[rev-vdW-DF2] PtS₂ monolayer on a polar CuGaP₂Se₆ monolayer, √3×√3/1×1 supercell, twist angle 30°, polar layer strained to match, its polarization pointing away from PtS₂, which is on its Cu-free side (remark: not checked against measurements; the polarity is only the starting one, as the polar layer doesn't keep both; sensitive to the choice of valence shells): interlayer binding energy = 21.18 meV/Å², interlayer spacing between the facing atomic planes = 2.950 Å
[rev-vdW-DF2] monolayer GaSe-type AlTe on a polar monolayer of α-In2Se3-type In2S3, 1×1 on 1×1 cells, the polar layer strained to fit, the polar layer's dipole away from GaSe-type AlTe, which lies on its sixfold side (remark: not checked against measurements; rough, as the gap is nearly or fully closed; sensitive to the choice of valence shells): interlayer binding energy = 19.91 meV/Å², interlayer spacing between the facing atomic planes = 2.930 Å
[optB86b-vdW] a bilayer of α-In2Se3-type Al2Te3 (fourfold side up) on α-In2Se3-type Al2Te3 (fourfold side down) sliding from AbBcA BaCcB to AbBcA CbAaC stacking, sites lettered from the bottom, anions in capitals (remark: not checked against measurements; sensitive to the choice of valence shells): interlayer binding energy = 19.86 meV/Å², peak interlayer shear stress = 318 MPa
[r2SCAN+rVV10] HfSe₂ monolayer on a polar CuBiP₂Se₆ monolayer, polar layer strained into a √3×√3 on 1×1 coincidence cell at 30° rotation, with both its copper side and its dipole facing HfSe₂ (remark: not checked against measurements): interlayer binding energy = 17.31 meV/Å², interlayer spacing between the facing atomic planes = 3.200 Å, electrostatic potential step (vacuum above minus below) = 0.217 V, electron transfer from the polar layer to HfSe2 = 1.80 ×10¹² cm⁻²
[rev-vdW-DF2] monolayer ZrS2 on a polar monolayer of α-In2Se3-type Al2Se3, 1×1 on 1×1 cells, the polar layer strained to fit, the polar layer's dipole away from ZrS2, which lies on its sixfold side (remark: not checked against measurements; sensitive to the choice of valence shells): interlayer binding energy = 19.15 meV/Å², interlayer spacing between the facing atomic planes = 3.030 Å
[optB86b-vdW] antiparallel bilayer of boron phosphide sliding from Ab Ba to Ab Cb stacking, site order: bottom to top, uppercase = anion (remark: not checked against measurements; this method probably binds layers somewhat too strongly): interlayer binding energy (in Ab Cb stacking) = 22.90 meV/Å²
[optB86b-vdW] bilayer of PtSSe (Se-Pt-S from the bottom) on PtSSe (S-Pt-Se from the bottom) sliding from AbC AbC to AbC BcA stacking, site order: bottom to top, uppercase = anion (remark: not checked against measurements; sensitive to the choice of valence shells): interlayer binding energy (in AbC AbC stacking) = 22.57 meV/Å², sliding barrier (out of AbC AbC stacking) = 28.96 meV per unit cell, sliding barrier per area (out of AbC AbC stacking) = 2.545 meV/Å², sliding barrier (out of AbC BcA stacking) = 12.63 meV per unit cell, peak interlayer shear stress (out of AbC AbC stacking) = 625 MPa
[rev-vdW-DF2] a 4-layer stack of GaSe in AbbA CaaC AbbA BaaB stacking, sites lettered from the bottom, anions in capitals (remark: not checked against measurements; sensitive to the choice of valence shells): interlayer binding energy (per interface) = 15.58 meV/Å²
[rev-vdW-DF2] 5-layer WS₂ with stacking sequence AbA-BcB-CbC-BaB-AbA, site order: bottom to top, uppercase = anion (remark: not checked against measurements; this method probably binds layers somewhat too strongly): interlayer binding energy (per interface) = 22.71 meV/Å²
[r2SCAN+rVV10] bilayer of GaSe-type GaInS2 (S-Ga-In-S from the bottom) on PtSe2 sliding from AbC AccA to AbC BaaB stacking, anion positions in capital letters, lowest plane first, strained to remove the lattice mismatch (remark: not checked against measurements): interlayer binding energy (in AbC BaaB stacking) = 16.73 meV/Å², sliding barrier (out of AbC BaaB stacking) = 19.41 meV per unit cell, sliding barrier per area (out of AbC BaaB stacking) = 1.639 meV/Å², sliding barrier (out of AbC AccA stacking) = 16.93 meV per unit cell
[rev-vdW-DF2] MoS₂/WS₂/MoS₂ trilayer with AbA BcB CbC stacking (bottom to top), anion positions in capital letters, lowest plane first, strained to remove the lattice mismatch (remark: not checked against measurements; this method probably binds layers somewhat too strongly): interlayer binding energy (per interface) = 22.56 meV/Å²
[rev-vdW-DF2] InSe (3 layers, AbbA CaaC AbbA stacking), site order: bottom to top, uppercase = anion (remark: not checked against measurements; sensitive to the choice of valence shells): interlayer binding energy (per interface) = 15.86 meV/Å²
[rev-vdW-DF2] 4-layer stack of GaS in AbbA CaaC AccA CbbC stacking, site order: bottom to top, uppercase = anion (remark: not checked against measurements; this method probably binds layers somewhat too strongly): interlayer binding energy (per interface) = 15.84 meV/Å²
[rev-vdW-DF2] a bilayer of SnSSe (Se-Sn-S from the bottom) on PtSe2 sliding from AbC AcB to AbC BaC stacking, sites lettered from the bottom, anions in capitals, strained to a common lattice (remark: not checked against measurements; sensitive to the choice of valence shells): interlayer binding energy (in AbC BaC stacking) = 18.96 meV/Å², sliding barrier (out of AbC BaC stacking) = 18.44 meV per unit cell, sliding barrier per area (out of AbC BaC stacking) = 1.527 meV/Å², sliding barrier (out of AbC AcB stacking) = 15.63 meV per unit cell, peak interlayer shear stress (out of AbC BaC stacking) = 319 MPa
[rev-vdW-DF2] 5-layer stack of BN in Ab Bc Ab Bc Cb stacking, site order: bottom to top, uppercase = anion (remark: not checked against measurements; this method probably binds layers somewhat too strongly): interlayer binding energy (per interface) = 21.27 meV/Å²
[optB86b-vdW] monolayer H-MoTe2 on a polar monolayer of CuBiP2S6, √3×√3 on 1×1 cells, rotated by 30°, the polar layer strained to fit, the polar layer's dipole away from H-MoTe2, which lies on its side without the Cu (remark: not checked against measurements; sensitive to the choice of valence shells): interlayer binding energy = 22.42 meV/Å², interlayer spacing between the facing atomic planes = 3.310 Å
[rev-vdW-DF2] bilayer of MoSiGeN4 (N-Si-N-Mo-N-Ge-N from the bottom) on MoSi2N4 sliding from AbBcBbA BcCaCcB to AbBcBbA CaAbAaC stacking, anion positions in capital letters, lowest plane first, strained to remove the lattice mismatch (remark: not checked against measurements; this method probably binds layers somewhat too strongly): interlayer binding energy (in AbBcBbA BcCaCcB stacking) = 22.87 meV/Å², sliding barrier (out of AbBcBbA BcCaCcB stacking) = 12.20 meV per unit cell, sliding barrier per area (out of AbBcBbA BcCaCcB stacking) = 1.643 meV/Å², sliding barrier (out of AbBcBbA CaAbAaC stacking) = 12.17 meV per unit cell
[rev-vdW-DF2] an antiparallel bilayer of CdI2-type ZnBr2 on HfSe2 sliding from AbC AcB to AbC BaC stacking, sites lettered from the bottom, anions in capitals, strained to a common lattice (remark: not checked against measurements; sensitive to the choice of valence shells): interlayer binding energy (in AbC AcB stacking) = 15.98 meV/Å², sliding barrier (out of AbC AcB stacking) = 17.14 meV per unit cell, sliding barrier per area (out of AbC AcB stacking) = 1.417 meV/Å², sliding barrier (out of AbC BaC stacking) = 7.86 meV per unit cell, peak interlayer shear stress (out of AbC AcB stacking) = 301 MPa
[rev-vdW-DF2] monolayer MgCl₂ sliding on monolayer ZrS₂ from the antiparallel AbC AcB to the antiparallel AbC BaC configuration, anion positions in capital letters, lowest plane first, strained to remove the lattice mismatch (remark: not checked against measurements; this method probably binds layers somewhat too strongly): interlayer binding energy (in AbC AcB stacking) = 14.63 meV/Å², sliding barrier (out of AbC AcB stacking) = 14.99 meV per unit cell, sliding barrier per area (out of AbC AcB stacking) = 1.300 meV/Å², sliding barrier (out of AbC BaC stacking) = 6.74 meV per unit cell
[optB86b-vdW] antiparallel bilayer of GaSe-type GaTe sliding from AbbA BaaB to AbbA CbbC stacking, site order: bottom to top, uppercase = anion (remark: not checked against measurements; sensitive to the choice of valence shells): interlayer binding energy (in AbbA CbbC stacking) = 18.49 meV/Å², sliding barrier (out of AbbA CbbC stacking) = 23.04 meV per unit cell, sliding barrier per area (out of AbbA CbbC stacking) = 1.596 meV/Å², sliding barrier (out of AbbA BaaB stacking) = 17.97 meV per unit cell, peak interlayer shear stress (out of AbbA CbbC stacking) = 343 MPa
[rev-vdW-DF2] a bilayer of GaSe-type GaInSe2 (Se-Ga-In-Se from the bottom) on SnSe2 sliding from AbC AccA to AbC BaaB stacking, sites lettered from the bottom, anions in capitals, strained to a common lattice (remark: not checked against measurements; sensitive to the choice of valence shells): interlayer binding energy (in AbC AccA stacking) = 16.59 meV/Å², sliding barrier (out of AbC AccA stacking) = 19.53 meV per unit cell, sliding barrier per area (out of AbC AccA stacking) = 1.505 meV/Å², sliding barrier (out of AbC BaaB stacking) = 15.39 meV per unit cell, peak interlayer shear stress (out of AbC AccA stacking) = 309 MPa
[optB86b-vdW] 3-layer stack of MoSi2N4 in AbBcBbA BcCaCcB AbBcBbA stacking, site order: bottom to top, uppercase = anion (remark: not checked against measurements; this method probably binds layers somewhat too strongly): interlayer binding energy (per interface) = 26.86 meV/Å²
[r2SCAN+rVV10] 6-layer MoS₂ slab in AbA CaC AbA BcB AbA BcB registry, site order: bottom to top, uppercase = anion (remark: not checked against measurements): interlayer binding energy (per interface) = 22.17 meV/Å²
[LDA] a parallel bilayer of MgBr2 on HfSe2 sliding from AbC AbC to AbC BcA stacking, sites lettered from the bottom, anions in capitals, strained to a common lattice (remark: not checked against measurements; the LDA lacks long-range dispersion): interlayer binding energy (in AbC AbC stacking) = 9.12 meV/Å²